Simulation summary

Within LAK, Al4VNbSc2Sb4 (C222, no. 21) (remark: doubtful: it includes the strain energy of another functional's geometry) is found to have an energy of mixing ΔE_mix (reference states: ScVAl2Sb2 and ScNbAl2Sb2, both in space group F222) of -0.711 meV per atom.